A Zn atom (bonded to 4 O at 1.91 to 2.09 Å) in amorphous In-Ga-Zn-O (In:Ga:Zn = 3:1:1) (pristine structure from quench run 8) was studied in DFT-r2SCAN (remark: such values missed their lab check; a learned potential made the glass), where its QCC C_Q for Zn-67 equals 29.2 MHz and its asymmetry η_Q of the quadrupole coupling tensor equals 0.36.
Within LAK on r2SCAN geometries, a Zn atom (bonded to 4 O; 3.98 Å from the defect) at an O vacancy holding one H (charge +1; as H on metal; the missing O was bonded to 1 In and 2 Zn; nearest metals Zn at 1.7 Å, Zn at 1.7 Å, Zn at 2.8 Å, In at 3.0 Å and In at 3.3 Å) in amorphous In-Ga-Zn-O (In:Ga:Zn = 1:1:4) (remark: such values missed their lab check; a learned potential made the glass; includes a lasting rearrangement of the glass) is found to have a QCC C_Q for Zn-67 of 24.1 MHz.
A Zn atom (bonded to 4 O at 1.90 to 2.00 Å) in amorphous In-Ga-Zn-O (In:Ga:Zn = 1:1:2) (pristine structure from quench run 8) was studied in DFT-r2SCAN (remark: such values missed their lab check; a learned potential made the glass), where its QCC C_Q for Zn-67 equals -10.6 MHz and its asymmetry η_Q of the quadrupole coupling tensor equals 0.21.
Within LAK on r2SCAN geometries, a Zn atom (bonded to 4 O; 2.22 Å from the defect) at an O vacancy (charge +2; the missing O was bonded to 2 In and 2 Zn; nearest metals Zn at 2.1 Å, Zn at 2.2 Å, In at 2.3 Å, In at 2.8 Å and In at 3.3 Å) in amorphous In-Zn oxide (In:Zn = 1:1) (remark: such values missed their lab check; a learned potential made the glass; the sign means little, as η is near 1) is found to have a QCC C_Q for Zn-67 of 28.8 MHz.